crystal & symmetry & theory & result \\
\hline
PtAu3Zn8 & Fmmm & r2SCAN & per-atom electron population of the occupied Pt(5d) states 9.4; occupied Pt 5d band center relative to the Fermi level -3.29 eV; per-atom electron population of the occupied Au(5d) states 9.8; occupied Au 5d band center relative to the Fermi level -5.10 eV; per-atom electron population of the occupied Zn(3d) states 10; occupied Zn 3d band center relative to the Fermi level -7.43 eV \\
Ba$_3$Zn$_8$In$_3$ & Immm, orthorhombic & r2SCAN & per-atom electron population of the occupied Ba(5p) states 6.0; occupied Ba 5p band center relative to the Fermi level -13.64 eV; per-atom electron population of the occupied Zn(3d) states 10; occupied Zn 3d band center relative to the Fermi level -7.39 eV; per-atom electron population of the occupied In(5s) states 1.5; occupied In 5s band center relative to the Fermi level -5.28 eV \\
Ca$_6$PtAg$_5$ & Cmmm, orthorhombic & r2SCAN & per-atom electron population of the occupied Pt(5d) states 9.5; occupied Pt 5d band center relative to the Fermi level -2.89 eV; per-atom electron population of the occupied Ag(4d) states 9.9; occupied Ag 4d band center relative to the Fermi level -5.12 eV \\
Sn$_4$As$_3$Se & C2/m, monoclinic & r2SCAN+rVV10 & per-atom electron population of the occupied Sn(5s) states 1.6; occupied Sn 5s band center relative to the Fermi level -6.66 eV; per-atom electron population of the occupied Sn(5p) states 2.0; per-atom electron population of the occupied As(4s) states 1.7; occupied As 4s band center relative to the Fermi level -10.95 eV; per-atom electron population of the occupied As(4p) states 3.6 \\
TiNbMoCo & F-43m, cubic & r2SCAN & per-atom electron population of the occupied Ti(3d) states 2.8; occupied Ti 3d band center relative to the Fermi level -1.95 eV; per-atom electron population of the occupied Nb(4d) states 4.3; occupied Nb 4d band center relative to the Fermi level -2.53 eV; per-atom electron population of the occupied Mo(4d) states 5.5; occupied Mo 4d band center relative to the Fermi level -2.07 eV \\
Sc3Ru2In & P4/mmm & r2SCAN & per-atom electron population of the occupied In(5p) states 2.4; occupied In 5p band center relative to the Fermi level -2.45 eV \\
AgIn & C2/m & r2SCAN & per-atom electron population of the occupied Ag(4d) states 9.8; occupied Ag 4d band center relative to the Fermi level -5.17 eV; per-atom electron population of the occupied In(5s) states 1.3; occupied In 5s band center relative to the Fermi level -5.50 eV; per-atom electron population of the occupied In(5p) states 2.2; occupied In 5p band center relative to the Fermi level -3.47 eV \\
SrRh$_2$GeSi & P4/nmm, tetragonal & r2SCAN & per-atom electron population of the occupied Si(3p) states 2.9; occupied Si 3p band center relative to the Fermi level -3.66 eV \\
C6H6N2O3 & P-1 & r2SCAN+rVV10 & per-atom electron population of the occupied C(2p) states 2.4; centre of gravity of the occupied C 2p states with respect to the top of the valence band -5.03 eV; per-atom electron population of the occupied H(1s) states 0.6; centre of gravity of the occupied H 1s states with respect to the top of the valence band -5.26 eV; per-atom electron population of the occupied O(2p) states 4.6; centre of gravity of the occupied O 2p states with respect to the top of the valence band -3.04 eV \\
Sc$_3$MnGa$_3$ & C2/m, monoclinic & r2SCAN & per-atom electron population of the occupied Ga(4p) states 2.7; occupied Ga 4p band center relative to the Fermi level -2.17 eV \\
LaSc$_2$MgAu$_4$ & R-3m, rhombohedral & r2SCAN & per-atom electron population of the occupied La(5d) states 2.3; occupied La 5d band center relative to the Fermi level -2.20 eV; per-atom electron population of the occupied La(4f) states 0.2; occupied La 4f band center relative to the Fermi level -2.20 eV; per-atom electron population of the occupied Sc(3d) states 1.9; occupied Sc 3d band center relative to the Fermi level -2.33 eV \\
C$_{12}$H$_{12}$CuN$_2$O$_8$ & P-1, triclinic & r2SCAN+rVV10 & per-atom electron population of the occupied N(2p) states 3.6; centre of gravity of the occupied N 2p states with respect to the top of the valence band -5.24 eV; per-atom electron population of the occupied H(1s) states 0.5; centre of gravity of the occupied H 1s states with respect to the top of the valence band -6.80 eV; per-atom electron population of the occupied Cu(3d) states 9.2; centre of gravity of the occupied Cu 3d states with respect to the top of the valence band -2.16 eV \\